Calculated properties

Within ωB97X-D3(BJ), the insertion reaction NbCl₅ + SiH₂ → Nb(SiH₂Cl)Cl₄ in the gas phase is found to have a Hirshfeld charge on the Nb in the product of 0.59 e and a Hirshfeld charge on the Si in the product of 0.19 e. the insertion reaction Nb(CH₃)₃Cl₂ + SiH₂ → Nb(SiH₂Cl)(CH₃)₃Cl in the gas phase was studied in ωB97X-D3(BJ) (remark: the bond is only partly broken in the product), where its Hirshfeld charge on the Nb in the product equals 0.65 e and its Hirshfeld charge on the Si in the product equals 0.18 e.